DFT results

A Ga–B defect pair (GaSi–BSi) in low quartz (SiO₂) (charge -1, spin 1/2, about C1 symmetry, nucleus: B with 4 O at 1.43 to 1.53 Å, part of the defect, 1.53 Å from the atom with the most spin) was studied in HSE (remark: in a test radical the isotropic part was over 25% off the all-electron value), where its isotropic ¹¹B hyperfine coupling a equals -16.9 MHz and its axial ¹¹B hyperfine coupling b (A∥ = a + 2b) equals 3.30 MHz.

Within HSE, C on B's site in h-BN [P63/mmc] (at the measured lattice, charge 0, spin 1/2, about C3v symmetry, nucleus: B with 3 N at 1.44 to 1.45 Å, 4.33 Å from the atom with the most spin, mean of 3 alike) (remark: in a test radical the isotropic part was over 25% off the all-electron value) is found to have an isotropic ¹¹B hyperfine coupling a of 0.70 MHz and an axial ¹¹B hyperfine coupling b (A∥ = a + 2b) of -0.38 MHz.

A B–B defect pair (BSi–BC) in 4H-SiC [P6₃mc] (4H polytype, charge -1, spin 1/2, on the hexagonal site of Si and the quasi-cubic site of C, about Cs symmetry, nucleus: B with 3 C at 1.69 to 1.70 Å, part of the defect, 2.05 Å from the atom with the most spin) was studied in PBEsol on HSE06 geometries, where its isotropic ¹¹B hyperfine coupling a equals 11.0 MHz, its axial ¹¹B hyperfine coupling b (A∥ = a + 2b) equals 14.2 MHz, its quadrupole coupling eQVzz/h of ¹¹B equals 1.53 MHz and its net spin on the atom (in its Voronoi cell) equals 0.180 electrons.